## Y$_2$NbPt$_3$Si$_4$ (P-4m2)
r²SCAN results
field gradient Vzz (Nb): -0.64 ×10²¹ V/m²
quadrupole coupling size (Nb): 4.96 MHz
highest NQR line (Nb): 0.827 MHz

## ScCr$_2$HfS$_6$ (R3)
r²SCAN results
shear modulus: 18.3 GPa
Young's modulus: 51.4 GPa
universal anisotropy index: 4.2

## CoPt2 (Cmcm)
r²SCAN results
electrons per atom (filled shells, Co 3d): 7.6
band centre from the Fermi level (filled shells, Co 3d): -2.86 eV
electrons per atom (filled shells, Pt 5d): 9.0
band centre from the Fermi level (filled shells, Pt 5d): -3.65 eV

## BaSi$_7$P$_{10}$ (P1), Mn-for-Si substitution (Mn$_{\mathrm{Si}}$), site 1a at 0.41 0.3 0.74, in the growth that favours it most
r2SCAN with HSE06 band edges results
remark: further charges may be stable
formation energy with Fermi level at valence band top (charge +1): 1.20 eV